DFT results

* amorphous In₂O₃, In atom (bonded to 5 O; 2.84 Å from the defect) at interstitial H (charge +1; as a hydroxyl; nearest metals In at 2.4 Å, In at 2.7 Å, In at 2.7 Å, In at 2.8 Å and In at 2.8 Å): r2SCAN (remark: such values missed their lab check, which had only other elements; a learned potential made the glass) QCC C_Q for In-115 184 MHz, quadrupole asymmetry parameter η 0.38
* a-In-Ga-O (cation ratio In:Ga = 1:2), In atom (bonded to 5 O; 3.56 Å from the defect) at interstitial H (charge +1; as a hydroxyl; nearest metals Ga at 2.5 Å, Ga at 2.6 Å, Ga at 2.8 Å, Ga at 2.9 Å and In at 3.1 Å): r2SCAN (remark: such values missed their lab check, which had only other elements; a learned potential made the glass; includes a lasting rearrangement of the glass) QCC C_Q for In-115 214 MHz, quadrupole asymmetry parameter η 0.14
* a-In-Zn-O (cation ratio In:Zn = 5:1), In atom (bonded to 5 O; 2.83 Å from the defect) at an O vacancy holding one H (charge +1; as H on metal; the missing O was bonded to 3 In; nearest metals In at 1.9 Å, In at 2.0 Å, In at 2.1 Å, Zn at 3.5 Å and In at 3.5 Å): r2SCAN (remark: such values missed their lab check, which had only other elements; a learned potential made the glass) QCC C_Q for In-115 -187 MHz, quadrupole asymmetry parameter η 0.12
* amorphous multicomponent oxide with In, Ga and Zn cations in a mole ratio of 4:1:1, In atom (bonded to 6 O at 2.06 to 2.54 Å), defect-free, quenched sample 5: HSE06 on r2SCAN geometries (remark: such values missed their lab check, which had only other elements; a learned potential made the glass) QCC C_Q for In-115 -194 MHz
* amorphous multicomponent oxide with In, Ga and Zn cations in a mole ratio of 2:1:3, In atom (bonded to 5 O; 2.76 Å from the defect) at interstitial H (charge +1; as a hydroxyl; nearest metals In at 2.7 Å, In at 2.8 Å, Zn at 2.8 Å, Zn at 2.8 Å and Ga at 3.1 Å): LAK on r2SCAN geometries (remark: such values missed their lab check, which had only other elements; a learned potential made the glass; includes a lasting rearrangement of the glass) QCC C_Q for In-115 -161 MHz
* a-In-Zn-O (cation ratio In:Zn = 2:1), In atom (bonded to 4 O at 2.05 to 2.17 Å), defect-free, quenched sample 4: r2SCAN (remark: such values missed their lab check, which had only other elements; a learned potential made the glass) QCC C_Q for In-115 -287 MHz, quadrupole asymmetry parameter η 0.51
* a-In-Ga-O (cation ratio In:Ga = 1:1), In atom (bonded to 6 O at 2.05 to 2.43 Å) (the higher in coupling of 2 such), defect-free, quenched sample 7: HSE06 on r2SCAN geometries (remark: such values missed their lab check, which had only other elements; a learned potential made the glass) QCC C_Q for In-115 -213 MHz
* amorphous multicomponent oxide with In, Ga and Zn cations in a mole ratio of 3:2:1, In atom (bonded to 5 O and 1 H; to 5 O without the defect; 2.15 Å from the defect) at an O vacancy holding one H (charge -1; as H on metal; the missing O was bonded to 1 In and 2 Ga; nearest metals Ga at 1.8 Å, In at 2.4 Å, Ga at 2.8 Å, In at 3.4 Å and Ga at 3.5 Å): r2SCAN (remark: such values missed their lab check, which had only other elements; a learned potential made the glass; it may ionize in a larger cell; metals trap two of the electrons, and in HSE06 such forms are almost never as stable as charge +1) QCC C_Q for In-115 229 MHz, quadrupole asymmetry parameter η 0.41
* amorphous multicomponent oxide with In, Ga and Zn cations in a mole ratio of 3:1:1, In atom (bonded to 5 O; 3.37 Å from the defect) at interstitial H (charge -1; as H on metal; nearest metals Ga at 1.8 Å, In at 1.9 Å, Zn at 3.0 Å, In at 3.4 Å and In at 3.4 Å): LAK on r2SCAN geometries (remark: such values missed their lab check, which had only other elements; a learned potential made the glass; usually not the lowest form at this charge) QCC C_Q for In-115 -66 MHz
* a-In-Ga-O (cation ratio In:Ga = 2:1), In atom (bonded to 6 O at 2.14 to 2.46 Å), defect-free, quenched sample 6: r2SCAN (remark: such values missed their lab check, which had only other elements; a learned potential made the glass) QCC C_Q for In-115 -180 MHz, quadrupole asymmetry parameter η 0.50